Calculated properties

With r2SCAN+rVV10, we obtain for the reaction [C2H3O2]* + MoCl5 → Cl* + [C2H3O2]MoCl4* at a full inhibitor layer of acetic acid (bound by AcOH → C2H3O2* + ½ H2; 7.2 per nm²) on bare Pt(111) slab (in-plane cell area 1.67 nm²) (remark: an unconfirmed saddle) a Bader charge of the reacting Pt atom at the transition state of 0.07 e, a Bader charge of the reacting O atom at the transition state of -1.19 e, a Bader charge of the reacting Mo atom at the transition state of 2.15 e and a Bader charge of the reacting Cl atom at the transition state of -0.51 e.